* Fr3CuAg2Sb2 (C2/m): GGA-PBEsol (remark: doubtful: the cell and its end members may not have kept one structure) energy of mixing ΔE_mix (reference states: Fr₃Ag₃Sb₂ and Fr₃Cu₃Sb₂, both in space group R3̄m) -0.195 meV per atom